Computed values

Au2 In1 Pd1 [No. 123], (001) biaxial strain, ε = -2% by PBEsol -> N(E) within ~0.2 eV of E<sub>F</sub> 0.421 states/eV per atom, mean Fermi speed 7.117 10⁵ m/s, energy relative to the unstrained structure 2.877 meV/atom, mean in-plane stress σ<sub>∥</sub> (positive = tensile) -1.276 GPa
C1 N3 V4 [No. 65] by BLYP -> N(E) within ~0.2 eV of E<sub>F</sub> 0.753 states/eV per atom
Ca1 Si2 Sn2 Zr1 [No. 44], with the lattice vectors of CaZrGe<sub>2</sub>Si<sub>2</sub> by PBE -> N(E) within ~0.2 eV of E<sub>F</sub> 0.480 states/eV per atom
L12 FePd<sub>3</sub> [No. 221] by PBE -> N(E) within ~0.2 eV of E<sub>F</sub> 0.826 states/eV per atom, mean Fermi speed 3.094 10⁵ m/s, spin polarisation near the Fermi level -46.81 %, largest single-site spin moment (m<sub>max</sub>) 3.380 μB; vs expt.: ordered moment = 3.1 μB (ordered, for Fe)